First-principles data

Calculations on Pb_Ge in zinc-blende GeSi (F4̄3m, cubic) (ordered approximant, 1×10²⁶ neutral defects/m³) with HSE06 (partly with r2SCAN force constants) + T-matrix and Boltzmann transport (remark: the same calculation in r2SCAN missed its lab check; the real, disordered material conducts heat much less well) yield a reduction in lattice thermal conductivity at 300 K of 67 % and an extra thermal resistivity at T = 300 K of 15 m K/kW.

With DFT (r2SCAN), we obtain for Li_Zn in InGaZnO₄ (indium gallium zinc oxide) (P2/m, monoclinic) (row-ordered Ga/Zn, charge state -1) (remark: such values missed their lab check, which had only other elements) a Ga 2p ΔBE (initial state, defective minus perfect crystal, 2-atom average at 3.1 Å from the defect center) of -0.49 eV, a Zn 2p binding energy shift relative to defect-free bulk in the initial-state approximation (single atom 3.2 Å from the defect centre) of -0.46 eV, a Zn 2p ΔBE (initial state, defective minus perfect crystal, 2-atom average at 3.3 Å from the defect center) of -0.35 eV, a Ga 2p ΔBE (initial state, defective minus perfect crystal, 4-atom average at 3.3 Å from the defect center) of -0.39 eV and an In 3d binding energy shift relative to defect-free bulk in the initial-state approximation (single atom 3.5 Å from the defect centre) of -0.34 eV.